Computed values

HSE06 ΔSCF on r2SCAN+rVV10 geometries predicts that a surface O atom (bonded to 3 Hf, and to O of the adsorbate; 3.1 Å below the adsorbate-free surface's top heavy atom) beside adsorbed atomic O on fluorinated monoclinic HfO2(-111) surface (18.3 F/nm²) (coverage 0.76 per nm²) (remark: its lab check passed, but had no case like this; the surface is metastable, as it has a lower form; a bond of the surface opens; less sure, as electrons probably drifted into a level that the hole pulls down) has an O 1s core-level binding energy (CLBE, from the surface's pre-adsorption vacuum level, aligned to one measured peak) of 540.97 eV and an O 1s binding energy shift relative to the substrate peak of 3.03 eV.

PBEsol ΔSCF on r2SCAN+rVV10 geometries gives a surface O atom (bonded to 2 Zn, and to W of the adsorbate; 0.3 Å above the adsorbate-free surface's top heavy atom) beside the adsorbed product of the step WF6 → WF5* + F* on clean wz-ZnO(10-10) surface (coverage 0.75 per nm²) (remark: its lab check passed, but had no case like this; the product may have lower forms; less sure, as electrons probably drifted into a level that the hole pulls down) an O 1s core-level binding energy (CLBE, from the surface's pre-adsorption vacuum level, aligned to one measured peak) of 537.06 eV and an O 1s binding energy shift relative to the substrate peak of 1.45 eV.

r2SCAN ΔSCF on r2SCAN+rVV10 geometries gives an O atom (bonded to C, and to Al of the surface) of intact adsorbed acetylacetone (enol) on hydroxylated α-Al2O3(0001), with 5.1 terminal OH and 5.1 bridging OH per nm² (coverage 0.73 per nm²) (remark: a bond of the surface opens) an O 1s core-level binding energy (CLBE, from the surface's pre-adsorption vacuum level, aligned to one measured peak) of 538.49 eV, an O 1s binding energy shift relative to the substrate peak of 1.97 eV, an O 1s XPS shift due to initial-state effects, measured from the substrate's own peak of 1.90 eV and an O 1s final-state shift vs. the substrate line of 0.07 eV.

HSE06 ΔSCF on r2SCAN+rVV10 geometries predicts that a surface O atom (bonded to 2 Ti, and to Hf of the adsorbate; level with the adsorbate-free surface's top heavy atom; one of 3 alike) beside the adsorbed product of the step Hf(NMe2)3* → Hf(NMe2)2* + NMe2* (earlier: Hf(NMe2)4 dissociates at its bond to NMe2) on bare anatase TiO2(101) (coverage 0.86 per nm²) (remark: its lab check passed, but had no case like this; the product may have lower forms) has an O 1s core-level binding energy (CLBE, from the surface's pre-adsorption vacuum level, aligned to one measured peak) of 535.65 eV and an O 1s binding energy shift relative to the substrate peak of 0.00 eV.

PBEsol ΔSCF on r2SCAN+rVV10 geometries predicts that a surface O atom (bonded to H and Si, and to In of the adsorbate; donating an H bond to O; 0.2 Å below the adsorbate-free surface's top heavy atom) beside intact adsorbed InCl3 on (0001) surface of α-quartz (SiO2) with 9.7 geminal silanol groups per nm² (coverage 0.70 per nm²) (remark: its lab check passed, but had no case like this) has an O 1s core-level binding energy (CLBE, from the surface's pre-adsorption vacuum level, aligned to one measured peak) of 538.69 eV and an O 1s binding energy shift relative to the substrate peak of 0.71 eV.

PBEsol ΔSCF on r2SCAN+rVV10 geometries predicts that a surface O atom (bonded to 2 Zr, and to Si of the adsorbate; 0.1 Å below the adsorbate-free surface's top heavy atom) beside the adsorbed product of the step O-H* + SiH(NMe2)3 → O-SiH(NMe2)2* + HNMe2 on OH-terminated m-ZrO2(-111) (4.5 bridging OH nm⁻²) (coverage 0.75 per nm²) (remark: its lab check passed, but had no case like this; the product may have lower forms) has an O 1s core-level binding energy (CLBE, from the surface's pre-adsorption vacuum level, aligned to one measured peak) of 535.36 eV and an O 1s binding energy shift relative to the substrate peak of 0.53 eV.